Zn5S3SeTe (C222) by PET-OMAD-S (machine-learned potential) → atomic volume 21.4 Å³ per atom
BiSbGa2Te6, freestanding sheet by HSE06@PBE → calculated minimum direct energy gap 1.043 eV
Ta3Nb3Ga2 intermetallic (Pmm2), uniaxial [100] strain of -2% by PET-OMAD-S (machine-learned potential) → atomic volume 16.7 Å³ per atom
GeTe, freestanding sheet by DFT-HSE06 → ionization potential (IP) 4.17 eV
HfZrO4 (hafnium zirconium oxide) (P-4m2), -1.5% (001) biaxial strain by GW (G0W0@PBE) → calculated band gap 6.00 eV
ZnGa2S4 (P-42m) by PBEsol+D3(BJ) → energy relative to the I-4 phase 3.71 meV/atom
LaAgPb5 intermetallic (P4/mmm), (001) in-plane biaxial strain of +1.5%, no out-of-plane cell relaxation by DFT-PBEsol (remark: doubtful) → E(ε) − E(0) 4.154 meV/atom
P, freestanding sheet, strained -0.8% along both in-plane axes by revPBE → ionization potential (IP) 5.01 eV
Ca2HfO4 (calcium hafnium oxide) (Pbam) by SCAN (remark: doubtful: it includes the strain energy of another functional's geometry) → E_form -3.62 eV atom⁻¹
ZrScAuGa (F-43m) by DFT-r2SCAN → calculated band gap 0.00 eV
Hf2ZrS6 (hafnium zirconium sulfide) (C2/m), -3% (001) biaxial strain by PET-OMat-S+D3(BJ) (machine-learned potential) (remark: without LO-TO splitting) → highest-frequency Γ mode without LO–TO splitting 349 cm^-1
Bi2S3 (bismuth sulfide), freestanding sheet, strained -1% along both in-plane axes by PBEsol+D3(BJ) → ionization potential (IP) 5.72 eV
MgCd3Zn2O6 (magnesium cadmium zinc oxide) (Cm), -0.8% (001) biaxial strain by DFT-PBE → E(ε) − E(0) 0.866 meV/atom, avg. in-plane stress (+ = tension) -1.161 GPa
CaHCl (P4/nmm) by DFT-PBE (remark: without LO-TO splitting) → highest-frequency Γ mode without LO–TO splitting 1054 cm^-1
La5LuO9 (lanthanum lutetium oxide) (P3m1) by DFT-PBE → E_form -3.42 eV atom⁻¹
Fe2PtNi intermetallic (P3m1) by SevenNet-0 (machine-learned potential) → elastic modulus C44 43.25 GPa, Poisson's ratio νH in the Hill approximation 0.411, longitudinal sound velocity vl (polycrystalline) 4.924 km s⁻¹, transverse sound velocity vt of the polycrystalline aggregate 1.909 km s⁻¹, Debye temperature from elastic wave velocities 279.1 K
SrBaMg4Sb4 (strontium barium magnesium antimonide) (P2/m) by DFT-PBEsol → mean distance between the barium site and the 6 closest atoms 3.442 Å
Al4AsN3 (P-43m) by PET-OMAD-S (machine-learned potential) → atomic volume 13.1 Å³ per atom
rhombohedral BiAlO3 (R3c) by DFT-PBEsol → calculated minimum direct energy gap 2.939 eV
Ni4SiGe3 (I4mm) by DFT-r2SCAN (remark: doubtful: it includes the strain energy of another functional's geometry) → E_form -0.19 eV atom⁻¹
Bi7Br3 (C2/m) by PBE+D3(BJ) → atomic volume 33.1 Å³ per atom
Nb2W2S7Se (Pm), uniaxial [100] strain of -3.6% by DFT (LDA) (remark: doubtful) → N(E) within ~0.4 eV of EF 0.456 states/eV per atom
InNaO (indium sodium oxide) (P4/mmm) by DFT-PBEsol → N(E) within ~0.4 eV of EF 0.222 states/eV per atom
Y2Zr2O5Se2 (I4/mmm), under 4 GPa pressure by DFT-PBEsol → cell length a 3.897 Å, c 24.00 Å, calculated density 5.451 g/cm3, mean nearest-neighbor separation 2.250 Å